First-principles data

| Formula | Symmetry | System | Theory | Remark | Result |
|---|---|---|---|---|---|
| the reaction MoOCl4* → MoCl4* + O* on Mo(110) precovered with 10.7 O per nm² | - | 1.12 nm² cell | rev-vdW-DF2 | the layer has a lower arrangement that the search missed; the barrier may be far too high, as the path may not begin at the reactant's lowest pose; the layer rearranges into a higher form than its reference, and a lower one may exist | Mo-O distance in the transition state (breaking bond) 2.43 Å; magnitude of the transition state's imaginary frequency (rigid slab) 31 cm-1; net Bader charge on the adsorbate in the transition state -1.42 e; zero-point correction to the forward barrier -0.01 eV |
| gas-phase reaction SnH3(NHtBu) → SnH3(NH2) + Me2C=CH2 | - | - | ωB97M(2)//PBE0-D3(BJ) | not checked against measurements | activation enthalpy at 298 K (one step) 275.6 kJ/mol |
| alpha-quartz SiO₂ | - | oxygen self-interstitial next to tin on the silicon site (Oᵢ–Sn_Si), charge +1, spin 1/2, about C1 symmetry, nucleus: O with 1 O at 1.32 Å and 1 Si at 1.74 Å, 1.32 Å from the atom with the most spin | PBEsol on HSE06 geometries | - | isotropic ¹⁷O hyperfine coupling a -15.0 MHz; axial ¹⁷O hyperfine coupling b (A∥ = a + 2b) -69.3 MHz; quadrupole coupling eQVzz/h of ¹⁷O -12.5 MHz; net spin on the atom (in its Voronoi cell) 0.396 electrons |
| amorphous InGaZnO4 (cooled at 3 K/ps) | - | O atom (bonded to 2 Ga and 1 Zn; 2.99 Å from the defect) at an O vacancy (charge 0; the missing O was bonded to 1 Ga and 2 Zn; nearest metals Zn at 1.5 Å, Ga at 1.7 Å, Zn at 1.9 Å, Zn at 3.2 Å and Zn at 3.5 Å) | r2SCAN | not checked against measurements; a learned potential made the glass; with the core hole its sign may differ | initial-state O 1s binding-energy shift (relative to its element's mean in the defect-free film) -0.10 eV; initial-state O 1s binding-energy shift (relative to the same atom without the defect) -0.19 eV |
| clean TiN(100) surface | - | reaction [C4H9S]* + Zr(NMe2)4 → NMe2* + [C4H9S]Zr(NMe2)3 (Zr(NMe2)4 = tetrakis(dimethylamido)zirconium) at a full inhibitor layer of butanethiol (bound by BuSH → C4H9S* + ½ H2; 5.6 per nm²), less one molecule per cell,, 1.78 nm² supercell | rev-vdW-DF2//r²SCAN+rVV10 | not checked against measurements; a higher saddle may lie on the way; from a constrained structure, not a true saddle; the reference layer relaxed to a lower form | transition-state energy (relative to the separated reactants) 2.99 eV |
| gas-phase reaction ZrCl3(NiPr2) → ZrCl3(NHiPr) + propene | - | - | ωB97M-V//PBE0-D3(BJ) | not checked against measurements | reaction enthalpy at 298 K 80.5 kJ/mol; Gibbs energy of reaction at 298 K and 1 bar 22 kJ/mol; Gibbs energy of reaction at 500 K and 1 bar -19 kJ/mol; Gibbs energy of reaction at 700 K and 1 bar -59 kJ/mol |
| gaseous Ni(CO)2(PMe3) | - | name: dicarbonyl(trimethylphosphine)nickel | ωB97M-V without VV10//ωB97X-D3(BJ) | - | dipole moment 4.39 D |
| Mo₅Si₃(110)-Si surface carrying an atomic O adlayer | - | surface cell area 1.01 nm² | r²SCAN+rVV10//rev-vdW-DF2 | not checked against measurements | mean formation energy per adsorbate (1.0 per nm², against O2(g)) -3.71 eV; mean formation energy per adsorbate (4.0 per nm², against O2(g)) -3.69 eV; mean formation energy per adsorbate (6.0 per nm², against O2(g)) -3.76 eV; mean formation energy per adsorbate (8.0 per nm², against O2(g)) -3.71 eV; mean formation energy per adsorbate (9.9 per nm², against O2(g)) -3.66 eV |
| cubic diamond (C) | - | copper at a substitutional site (CuC), neutral defect with 3 unpaired electrons, concentration 1 × 10²⁰ cm⁻³ | HSE06 (partly with r²SCAN force constants) + T-matrix and Boltzmann transport | the same calculation in r2SCAN missed its lab check; leaves out scattering by the defect's spin or reorientation; from a small supercell, whose images affect the defect strongly | lattice thermal conductivity at 300 K (free paths limited by boundaries to 20 nm) 64.8 W/(m K); lattice thermal conductivity at 300 K (free paths limited by boundaries to 100 nm) 179 W/(m K); lattice thermal conductivity at 300 K (free paths limited by boundaries to 1000 nm) 350 W/(m K) |
| AlTi | P4/mmm | randomly placed Al atoms on Ti sites, mean over directions with stationary atoms, defect-to-lattice-site ratio 11.8:100, or 24% of the titanium positions | LDA + Kubo-Greenwood on PBEsol geometries | not checked against measurements | residual resistivity 112 μΩ cm; residual resistivity per defect concentration 9.5 μΩ cm per % of sites |
| Si | Fd-3m | ordered alloy with Be on 1 of 16 Si sites, neutral Si₁₅Be supercell, space group F-43m, (111)[11-2] shear, all other stress components relaxed | r2SCAN | - | distance between the Si-Be neighbours that the load stretches most (at 38.5% shear strain) 2.402 Å; distance between the Si-Be neighbours that the load stretches most (at 42% shear strain) 2.436 Å |
| As dangling bond (backed by one As, one Ga and one In) with added H near the interface of Al2O3 on As-terminated In0.5Ga0.5As(001) | - | interface 1 (Al₂O₃ on the upper As-terminated In₀.₅Ga₀.₅As(001) face), 0.9 Å into the In₀.₅Ga₀.₅As | HSE06 | one site in one model; one charge is only metastable; a lower structure may be missing; the defect moves or rebonds away from this site; this method missed its lab check | transition level above valence band of In0.5Ga0.5As (0/-1) 1.19 eV |
| N on O's site in amorphous In-Zn oxide (In:Zn = 5:1) | - | at an O site originally bonded to In at 2.06 Å, In at 2.13 Å, In at 2.24 Å | r2SCAN | a learned potential made the glass; not checked against measurements, and a related check on crystals missed; one site in one model; includes a lasting rearrangement of the glass; in a larger cell the conduction band may take its electrons | transition level above valence band (+1/-1) 1.19 eV |
| W self-diffusion along the Σ19 (116)[1-10] symmetric tilt grain boundary in bcc W | - | - | RPBE | the same calculation in r2SCAN missed its lab check | activation energy including any defect formation (along [1-10]) 1.63 eV; activation energy including any defect formation (along [33-1]) 2.32 eV |
| gas-phase reaction Al(N(CH3)2)2Br → Al(N(CH3)2)2 + Br | - | - | optB88-vdW//PBE0-D3(BJ) | not checked against measurements | reaction enthalpy at 298 K 417.3 kJ/mol |
| amorphous In-Ga-Zn oxide (In:Ga:Zn = 1:4:1) | - | O atom (bonded to 2 Ga and 1 Zn; 3.47 Å from the defect) at an O vacancy holding one H (charge +1; as H on metal; the missing O was bonded to 3 Ga; nearest metals Ga at 1.8 Å, Ga at 2.0 Å, Ga at 2.2 Å, Ga at 3.1 Å and Zn at 3.1 Å) | LAK on r²SCAN geometries | such values missed their lab check; a learned potential made the glass | quadrupole coupling C_Q of ¹⁷O 5.09 MHz |
| GaRhZr | P-62m | geometry optimized at the r²SCAN level | r²SCAN + Boltzmann transport with a constant mean free path | this method missed its lab check; the bands' parts of the mean Hall coefficient nearly cancel, so unequal scattering could change even its sign; so anisotropic that a polycrystal's value can lie far from the mean | apparent carrier density from the size of the mean Hall coefficient at 295 K 7.07 ×10²² cm⁻³; Hall mobility at 295 K per nm of mean free path 0.492 cm²/(V s) |
| gas-phase reaction SnMe3(OtBu) → SnMe2(OtBu) + Me | - | - | PBE0-D3(BJ) | - | bond dissociation enthalpy at 298 K 277.6 kJ/mol; reaction entropy at 298 K and 1 bar 161 J/(mol K) |
| gas-phase reaction e + ReBr₄ → ReBr₃ + Br⁺ + 2e | - | - | CCSD(T)//ωB97X-D3(BJ) | not checked against measurements | thermochemical threshold energy at 0 K 14.27 eV |
| Al diffusion along the Σ11 (113)[1-10] symmetric tilt grain boundary in fcc Cu | - | - | PBEsol | the same calculation in r2SCAN missed its lab check | activation energy including any defect formation (along [1-10]) 1.41 eV; activation energy including any defect formation (along [33-2]) 1.90 eV; activation energy in the easiest direction minus the bulk's -0.57 eV; activation energy in the easiest direction minus the bulk's, plus the segregation energy -0.69 eV |
| electron-impact cracking of CFClBr gas to CClBr⁺ + F + 2e⁻ | - | - | B2GP-PLYP-D3(BJ)//ωB97X-D3(BJ) | not checked against measurements | thermochemical threshold energy at 0 K 13.04 eV |
| δ-Ni₂Si(100) slab in which one Ni atom 3.8 Å below the Ni-terminated surface is replaced by W | - | c > a > b cell setting | rev-vdW-DF2 | this method missed its lab check on pure metals; the clean slab may be magnetic | substitution energy (W taken from solid W, Ni returned to ferromagnetic solid Ni) 1.86 eV |
| freestanding (111)-oriented Hf₀.₅Zr₀.₅O₂ thin film 4 cation layers thick, cut from the ferroelectric orthorhombic Pca2_1 phase | - | polar axis along c, alternating Hf and Zr planes, 4 H₂O adsorbed on each surface and 1 H⁺ transferred from the positive to the negative surface per 45 Å² cell | r²SCAN+rVV10 | the same calculation in HSE06 missed its lab check; some molecules are loosely bound and turn easily; sensitive to the arrangement of H; the k-mesh can miss a band edge | ionisation energy (from the bulk band edge, polarization's positive face) 5.93 eV; ionisation energy (from the bulk band edge, polarization's negative face) 5.32 eV |
| intermediate of the gas-phase ligand exchange Ni(CH2CHCH2)Cp + Al(CH3)3 → Ni(CH3)Cp + Al(CH2CHCH2)(CH3)2 | - | spin multiplicity 1, containing both the breaking and the forming bonds | ωB97X-D3(BJ) | - | Al-C distance (bond that the reaction forms) 2.01 Å; Al-C Mayer bond order (bond that the reaction forms) 0.88 |
| a-Ga₂O₃ | - | O atom (neighbours Ga at 1.85 Å (which has 5 O), Ga at 1.87 Å (4 O), Ga at 1.92 Å (5 O)), non-defective cell, melt-quench realization 3, spectrum broadened by 1 eV, photon energies calibrated using the experimental ZnO peak | LAK with a full core hole on r²SCAN geometries | not checked against measurements; a learned potential made the glass | peak cross-section of the O K-edge absorption (1st of 4 peaks) 1.33 Mb; peak cross-section of the O K-edge absorption (2nd of 4 peaks) 0.71 Mb; peak cross-section of the O K-edge absorption (3rd of 4 peaks) 0.59 Mb; peak cross-section of the O K-edge absorption (4th of 4 peaks) 0.62 Mb |
| hydroxyl-covered monoclinic HfO₂(-111) with OH densities of 2.3 nm⁻² (terminal) and 2.3 nm⁻² (bridging) | - | surface Hf atom (bonded to 6 O, and to O of the adsorbate; 1.8 Å below the adsorbate-free surface's top heavy atom; one of 2 alike) beside reacted acetic acid (split into C2H3O2 (on Hf) and H (on O)), coverage = 0.76/nm2 | PBEsol ΔSCF on r²SCAN+rVV10 geometries | its lab check passed, but had no case like this; other products may be lower; less sure for a transition metal in a compound | core-level Hf 4f7/2 binding-energy shift (relative to the substrate's own line) 0.12 eV |
| TiN(001)/m-HfO₂(010)/TiN(001) stack | - | N atom (bonded to 5 Ti at 2.03 to 2.11 Å; in the electrode's outer plane) in a stack | r²SCAN ΔSCF | atoms' shifts narrowly missed their lab check; one small model of the interface; the stack has a lower, rebuilt form | core-level N 1s binding energy (from the Fermi level, calibrated to one measured line) 396.63 eV; core-level N 1s binding-energy shift (relative to the mean line inside the electrode) -0.40 eV |
| Mn + Sr system (two neutral atoms in free space) | - | interaction energy as a fraction of the bare internuclear repulsion, lowest state identified | scalar-relativistic r²SCAN | not checked against measurements | screening function (1.2 Å apart) 0.00392; screening function (1.3 Å apart) 0.00271; screening function (1.4 Å apart) 0.00188; screening function (1.5 Å apart) 0.00132; screening function (1.6 Å apart) 0.000925; screening function (1.8 Å apart) 0.000463 |
| gas-phase dissociation SiCl3(OPh) → SiCl3 + OPh | - | - | r²SCAN-D4//ωB97X-D3(BJ) | not checked against measurements | bond dissociation energy at 0 K 3.86 eV |
| fluorinated α-Al2O3(1-102), with 8.2 terminal F and 8.2 bridging F per nm² | - | band of the Al-F stretch of F bonded to Al (mixed with the motion of the slab's own bonds; the higher in wavenumber of 2 such; one mode per cell), 1.2 nm² cell | PBEsol | - | mean length of the stretching bonds 1.634 Å |
| beta-Si₃N₄ | - | interstitial hydrogen atom next to a silicon antisite on the nitrogen site (Hᵢ–Si_N), charge 0, C1 but nearly Cs symmetry, local vibrational mode: the highest of 2, mainly a stretch of Si-H | r2SCAN | - | harmonic wavenumber 2257 cm-1; harmonic wavenumber (D in place of the defect's H) 1622 cm-1; harmonic wavenumber (³⁰Si in place of ²⁸Si at a Si 1.48 Å from the defect's H) 2255 cm-1 |
| gaseous MoCpBr2 | - | name: dibromo(cyclopentadienyl)molybdenum | ωB97M-V//ωB97X-D3(BJ) | - | Mo 4d share of the orbital emptied by vertical ionization 60 %; Br 4p share of the orbital emptied by vertical ionization 32 %; C 2p share of the orbital emptied by vertical ionization 4 %; root-mean-square radius of the orbital emptied by vertical ionization 1.8 Å |